| formula | space group | system | method | formation energy [eV/atom] | measured |
|---|---|---|---|---|---|
| Ta3WMoB5O20 | I41md, #109 | - | HSE06 hybrid DFT | -2.5 | - |
| PtZr2O6 | P42/mnm | - | HSE06 hybrid DFT | -2.5 | - |
| ruthenium diselenide (RuSe2) | Pnnm, #58 | NM calculation | r2SCAN+rVV10 | -0.5 | RuSe2 (Pa-3): formation enthalpy -175.3 kJ/mol (298.15 K, weighted average of second- and third-law evaluations, selenium vapour pressure) |
| Ni2In-type MnNiGa | - | - | r2SCAN meta-GGA | -0.4 | - |